HSE06 run on TiZnPb2 in P4/mmm finished: lowest optical phonon at the zone centre (negative if imaginary) = -35.63 cm⁻¹